First-principles data

Crystal	Space group	Case	Functional	Result	experiment
chalcopyrite copper aluminum telluride	-	gap: HSE06, wavelength: 1550, thickness: 500	an independent-particle absorption spectrum (r2SCAN, shifted to HSE06's gap)	theoretical absorption onset relative to the band gap 0.10 eV; refractive index at a wavelength of 1550 nm 2.86; Δn at 1550 nm 0.012	refractive index = 3.3 (chalcopyrite)
Cu2HgSnTe3S	Cm	-	r2SCAN meta-GGA	theoretical density 6.42 g cm⁻³; E_hull (compound itself excluded from the hull) 35 meV atom⁻¹; cohesive energy Ec 2.88 eV per atom; DOS(EF) 0.02 per eV per atom	-
aluminium tantalate	C2/m	-	r2SCAN meta-GGA	static k value 11.1	-
Ag3GeTe4	I-42m	(213) surface	r2SCAN+rVV10	surface formation energy 0.47 J m-2	-
Na7Ti13O26	P-1	-	r2SCAN meta-GGA	shear elastic modulus 58 GPa; modulus of elasticity 144 GPa	-
CuGaSnSe4	I-4	-	a fit to the RPA's screening (on r2SCAN's bands)	range-separation parameter μ 1.19 Å⁻¹	-
Bi2MgTe4	R-3m	temperature: 900, bands: hse06, doping: 20	Boltzmann transport at a constant relaxation time (r2SCAN's bands fitted to HSE06's, with spin-orbit coupling)	constant-relaxation-time thermoelectric power for 10²⁰ holes/cm³ at 900 K 173 uV/K; hole m*_cond at p = 10²⁰ cm⁻³ and 900 K 0.71 m0; p-type Fermi surface complexity factor Nv*K* at 10²⁰ cm⁻³ and 900 K 0.8; maximum p-type power factor at 900 K (τ = 10 fs) 30.6 μW/(cm K²); best-axis power factor S²σ at optimal hole doping at 900 K for a relaxation time of 10 fs 54.9 μW/(cm K²); p-type PF_best/PF_worst at 900 K and the optimal doping for the best axis 2.3	-
Na2Mg2(SO4)3	C2/c	-	HSE06, without spin-orbit coupling	theoretical energy gap of the photodiode's absorbing layer 7.47 eV	-